First-principles data

[PET-OMat-S (machine-learned potential)] MgMnCo₄Au₂N₂ [#139]: lowest optical phonon at the zone centre (negative if imaginary) = 54.94 cm⁻¹
[DFT-PBEsol] cotunnite (PbCl₂), at 4 GPa (remark: without LO-TO splitting): highest zone-center phonon frequency = 239 cm⁻¹
[DFT-r2SCAN] InAl3P3Sb [Pmm2]: volume = 23.8 Å³ per atom
[DFT-HSE06] Pb₂ZnSnSe₄ [#166], on the lattice of Pb2CdSnSe4: calculated smallest direct gap = 0.449 eV
[DFT-PBEsol] ordered Cs₀.₅Li₀.₅Cl [#129]: volume = 27.4 Å³ per atom
[WC] Zr₂PtSi₂ [#127]: density of states within about 0.2 eV of the Fermi level = 0.482 states/eV per atom
[PET-OMat-S (machine-learned potential)] Ga₃B₄P₇ [#160]: shear modulus (Hill average) = 78.50 GPa, Young's modulus (Hill average) = 190.5 GPa, elastic constant C11 = 207.4 GPa, elastic constant C12 = 50.10 GPa, elastic constant C13 = 51.82 GPa, elastic constant C33 = 284.6 GPa
[DFT-r2SCAN] MnCuGa [P63/mmc] (remark: without LO-TO splitting): highest zone-center phonon frequency = 275 cm⁻¹
[PET-OMAD-S (machine-learned potential)] Ga₂S₂Se [#44]: formation energy = -0.63 eV per atom
[PET-OMat-S+D3(BJ) (machine-learned potential)] CdI2-type HfS₂: mean lattice thermal conductivity at 300 K = 11.06 W/(m K), lattice thermal conductivity across the c axis at 300 K = 15.05 W/(m K), lattice thermal conductivity along the c axis at 300 K = 3.087 W/(m K), mean lattice thermal conductivity at 300 K with a single isotope of each element = 11.13 W/(m K)
[DFT-HSE06] BAlAs₂ [#25], -3% biaxial strain in the (001) plane: lowest optical phonon at the zone centre (negative if imaginary) = 63.06 cm⁻¹
[AM05] HfPtPdCu [I-4m2], +1.6% biaxial strain in the (001) plane: density of states within about 0.2 eV of the Fermi level = 0.369 states/eV per atom, mean Fermi velocity = 5.525 10⁵ m/s, mean in-plane stress, positive in tension = 3.962 GPa